compound  symmetry  case  functional  result
rhombohedral Ga<sub>2</sub>Zn<sub>2</sub>O<sub>5</sub>  R3m, No. 160  (10-10) biaxial strain, ε = -3%  DFT-r2SCAN  min. optical phonon freq. at Γ (imag. as negative) 58.02 1/cm
monoclinic Ti<sub>2</sub>SSe<sub>3</sub>  Pm, No. 6  +3% strain along [100], no Poisson relaxation  rVV10  min. optical phonon freq. at Γ (imag. as negative) -86.17 1/cm
tetragonal Ta<sub>2</sub>PbO<sub>6</sub>  P4/mmm, No. 123  +0.75% uniaxial strain parallel to [001]  DFT-PBEsol  min. optical phonon freq. at Γ (imag. as negative) -42.04 1/cm; relative permittivity ε<sub>r</sub> (electronic contribution, averaged over directions) 6.082; directionally averaged long-wavelength refractive index 2.466; optical birefringence (extraordinary minus ordinary) -0.079
triclinic AsPO<sub>2</sub>F<sub>6</sub>  P-1, No. 2  -  r²SCAN+D3(BJ)  min. optical phonon freq. at Γ (imag. as negative) 41.56 1/cm
orthorhombic In<sub>3</sub>Nb<sub>2</sub>HfTi<sub>6</sub>  Cmmm, No. 65  -  DFT-PBEsol  min. optical phonon freq. at Γ (imag. as negative) 43.72 1/cm
tetragonal AgLiZr  P4/nmm, No. 129  -  MACE-MPA-0 (machine-learned potential)  min. optical phonon freq. at Γ (imag. as negative) 50.70 1/cm
4H-Ag  P6<sub>3</sub>/mmc, No. 194  (0001) in-plane biaxial strain of +2%, no out-of-plane cell relaxation  DFT-HSE06  min. optical phonon freq. at Γ (imag. as negative) 43.62 1/cm
orthorhombic AgW<sub>3</sub>  Immm, No. 71  -  PET-OMat-S (machine-learned potential)  min. optical phonon freq. at Γ (imag. as negative) 83.92 1/cm
2H-CrS<sub>2</sub>  -  +3.6% [11-20]/[0001] shear strain  PET-MAD-S 1.6+D3(BJ) (machine-learned potential)  min. optical phonon freq. at Γ (imag. as negative) 22.51 1/cm
orthorhombic TiNbSi<sub>2</sub>  Amm2, No. 38  -  PET-MAD-S 1.6 (machine-learned potential)  min. optical phonon freq. at Γ (imag. as negative) 184.3 1/cm
tetragonal Al<sub>2</sub>In<sub>2</sub>PAs<sub>3</sub>  P-4m2, No. 115  (110) biaxial strain, ε = -1%  HSE12  min. optical phonon freq. at Γ (imag. as negative) 61.73 1/cm
tetragonal ZnAg<sub>2</sub>  I4/mmm, No. 139  (100) biaxial strain, ε = -1.2%  DFT-r2SCAN  min. optical phonon freq. at Γ (imag. as negative) 88.96 1/cm
trigonal Ti<sub>4</sub>Si<sub>2</sub>CN  P-3m1, No. 164  -  PET-MAD-S 1.6 (machine-learned potential)  min. optical phonon freq. at Γ (imag. as negative) 122.4 1/cm
L1₂-ordered AgPd<sub>3</sub>  -  (001) biaxial strain, ε = -0.75%  MACE-MPA-0 (machine-learned potential)  min. optical phonon freq. at Γ (imag. as negative) 121.0 1/cm
tetragonal Ca<sub>4</sub>GeSe<sub>5</sub>  I4, No. 79  -  PET-OMAD-S (machine-learned potential)  min. optical phonon freq. at Γ (imag. as negative) 72.71 1/cm
orthorhombic ZnHgCdTe<sub>3</sub>  Pmm2, No. 25  -  Stillinger-Weber (force field)  min. optical phonon freq. at Γ (imag. as negative) 31.72 1/cm